DFT results

- monolayer SnS in the SnS-type structure, polar mode amplitude set to zero at the polar-phase cell parameters, biaxial strain +4%: HSE06 on r²SCAN+rVV10 geometries (remark: not checked against measurements) relative energy E_rel with the polar configuration as reference 235.17 meV per 4-atom cell